When SiH3(NSi2H6) adsorbed on a full inhibitor layer of aniline (bound by aniline → C6H6N* + ½ H2; 4.5 per nm²) on bare TiN(100) (1.78 nm² cell, gas at 10 Pa) is calculated with transition-state theory on rev-vdW-DF2//r2SCAN+rVV10 (remark: not checked against measurements; its electronic state is in doubt; with estimated vibrations), the log10 of the equilibrium fractional coverage by the intact molecule, ignoring reactions (250 °C) is -9.9.
We ran transition-state theory on rev-vdW-DF2//r2SCAN+rVV10 on the reaction C7H5O2* + H* → PhCOOH at a full inhibitor layer of benzoic acid (bound by PhCOOH + OH* → C7H5O2* + H2O; 3.4 per nm²) on amorphous SiO2 with 4.1 OH per nm² (1.45 nm² cell) (remark: r2SCAN+rVV10 missed its lab check on layers' densities and losses; an unconfirmed saddle; one patch of a glass that a learned potential made; the slab has a lower form; with estimated vibrations) and found that its Arrhenius activation energy of the forward reaction (250 °C) is 0.79 eV, its log10 of the rate constant of the forward reaction in s⁻¹ (250 °C) is 5.8 and its log10 of the reverse rate constant in s⁻¹ (250 °C) is 11.7.
When the reaction [C6H6N]* + Hf(OiPr)4 → OiPr* + [C6H6N]Hf(OiPr)3 (Hf(OiPr)4 = tetraisopropoxohafnium) at a full inhibitor layer of aniline (bound by aniline + OH* → C6H6N* + H2O; 4.2 per nm²), less one molecule per cell, on amorphous HfO2 with 6.7 OH per nm² (1.19 nm² cell) is calculated with rev-vdW-DF2//r2SCAN+rVV10 (remark: not checked against measurements; crowded by its periodic images; from a constrained structure, not a true saddle; one patch of a glass that a learned potential made), the activation barrier (from the adsorbed state) is 0.77 eV.
We ran r2SCAN+rVV10 on the reaction Ru(tmm)(CO)3 → C7H5O3Ru* + H* (by C-H scission; Ru(tmm)(CO)3 = tricarbonyl(trimethylenemethane)ruthenium) at a full inhibitor layer of 1-octanethiol (bound by OctSH → C8H17S* + ½ H2; 5.7 per nm²), less one molecule per cell, on pristine Ru(0001) (1.57 nm² of surface per supercell) (remark: the inhibitors move aside, over an unknown barrier; the reference layer relaxed to a lower form) and found that its reacting C-H distance at the transition state is 1.61 Å, its reacting H-Ru distance at the transition state is 1.65 Å and its reacting C-Ru distance at the transition state is 2.05 Å.
When the reaction HfCl4 → HfCl3* + Cl* at a full inhibitor layer of isopropanol (bound by iPrOH → C3H7O* + ½ H2; 3.4 per nm²), less one molecule per cell, on pristine Cu(111) (1.48 nm² of surface per supercell) is calculated with rev-vdW-DF2//r2SCAN+rVV10 (remark: not checked against measurements; a lower path may exist), the transition-state energy (relative to the separated reactants) is -0.34 eV, the activation barrier (from the adsorbed state) is 0.30 eV and the shift of the transition-state energy by the inhibitor (inhibited less uninhibited surface, each at its best site) is 0.30 eV.
When the reaction [C8H20NSi]* + Hf(NMe2)4 → NMe2* + [C8H20NSi]Hf(NMe2)3* (Hf(NMe2)4 = tetrakis(dimethylamido)hafnium) at a full inhibitor layer of (tert-butyl)(dimethylamino)dimethylsilane (bound by SiMe2(tBu)(NMe2) → SiC8H20N* + ½ H2; 2.0 per nm²) on pristine W(110) (supercell area 1.48 nm², p_gas = 10 Pa) is calculated with transition-state theory on r2SCAN+rVV10 (remark: not checked against measurements; from a constrained structure, not a true saddle; with estimated vibrations), the log10 of the prefactor of the reaction from the adsorbed state in s⁻¹ (250 °C) is 8.5 and the log10 of the rate constant of the reaction from the adsorbed state in s⁻¹ (250 °C) is -28.0.